Calculated properties

Calculations on perovskite SrTiO3 with 1 Na for Sr and 1 F for O in 8 formula units (lowest arrangement found, stress-free, space group Cm, pseudocubic axes a ≤ b ≤ c) with PBEsol on r²SCAN+rVV10 geometries (remark: this method missed its lab check) yield an electronic dielectric constant along a of 6.01, a high-frequency dielectric constant along b of 6.01 and an ε∞ (E ∥ c) of 5.77.